Calculated properties

Q: What does HSE06 give for F at an interstitial site complexed with a Ti atom occupying a Zr lattice site in monoclinic zirconium oxide (charge -2, spin 1/2, about C1 symmetry, nucleus: Ti with 7 O at 1.97 to 2.44 Å, part of the defect and with the most spin)?
A: The N↑ − N↓ in the atom's Voronoi cell is 0.903 electrons, the atomic s spin population ρs (PAW sphere) is 0.006 electrons, the Np↑ − Np↓ in the atom's PAW sphere is 0.007 electrons and the d-orbital spin population in the atom's PAW sphere is 0.862 electrons.